DFT results

Sb2Te3, recoil event initiated on the antimony sublattice, Bi2Te3-type, 6 Te nearest neighbours, 140 atoms, 0 K, lattice fixed at r2SCAN+rVV10, PKA launched about 3° off [0001], 53° away from a bonded neighbour, passing 2.2 Å from the Te atom lying 4.8 Å ahead; r2SCAN molecular dynamics (remark: not checked against measurements; an atom ends near the limit at which its site counts as vacant); minimum recoil energy to create a vacancy–interstitial pair of either the recoiling atom or another atom: 4.19 eV